MoS4W (No. 160), Li_i[0] defect, 24-atom host supercell, chemical potentials taken from the elemental phases by r²SCAN (remark: doubtful: it includes the strain energy of another functional's geometry) => defect formation enthalpy ΔH_f -0.29 eV
zinc blende BP(1 1 0) slab, 8.0 Å thick by HSE06 => EA 4.77 eV
phenacite-type Ge3N4, O_N defect (site 1 of 2), 1 out of 16 by PBE+D3(BJ) (remark: doubtful: it includes the strain energy of another functional's geometry) => substitution energy E_sub -0.62 eV
AlO3Sc (No. 161) by PBEsol (remark: doubtful) => conduction-band effective mass 2.86 m_0
As3Ga2In (No. 1) by r²SCAN => unit-cell parameter a 4.105 angstrom, unit-cell parameter b 7.136 angstrom, unit-cell parameter c 10.87 angstrom
CoCu3(1 1 0) slab (No. 123), 3.5 Å thick by LDA => density of states within about 0.2 eV of the Fermi energy 0.679 states/eV per atom, spin polarization near the Fermi level -43.62 %, maximum spin magnetic moment on a single atom 1.863 μ_B
Ag2CoSn (P4/nmm), (100) surface, 8.2 Å film by PBE (remark: doubtful: it includes the strain energy of another functional's geometry) => surface energy σ 0.95 J/m^2
MoW(0 1 0) slab (No. 74), 6.7 Å thick by r²SCAN => density of states within about 0.2 eV of the Fermi energy 0.846 states/eV per atom